Computed values

| Formula | Case | Theory | Remark | Result |
|---|---|---|---|---|
| alpha-Al2O3 | Pt_Al, charge state -3 | r2SCAN | such values missed their lab check, which had only other elements | Al 2p initial-state CLS (binding-energy scale, perfect-crystal reference) of one atom at a distance of 2.4 Å from the defect centre -0.99 eV; Al 2p initial-state CLS (binding-energy scale, perfect-crystal reference) of one atom at a distance of 2.7 Å from the defect centre -1.08 eV; initial-state Al 2p core-level binding-energy shift relative to the perfect crystal (single atom 2.8 Å from the defect center, lower value of the 2 inequivalent sites at that distance) -0.95 eV; initial-state chemical shift of the aluminum 2p binding energy, referenced to the perfect lattice, for the atom with the higher value of 2 distinct kinds lying 2.8 Å from the centre of the defect -0.66 eV; Al 2p initial-state CLS (binding-energy scale, perfect-crystal reference) of one atom at a distance of 3.0 Å from the defect centre -1.42 eV; Al 2p initial-state CLS (binding-energy scale, perfect-crystal reference) of one atom at a distance of 3.4 Å from the defect centre -1.60 eV |
| wurtzite AlN | O_N, charge state -1 | r2SCAN | such values missed their lab check, which had only other elements | Al 2p initial-state CLS (binding-energy scale, perfect-crystal reference) of one atom at a distance of 5.3 Å from the defect centre -0.55 eV |